* ZrTiInN (P-6m2): r2SCAN meta-GGA computed band gap 0.00 eV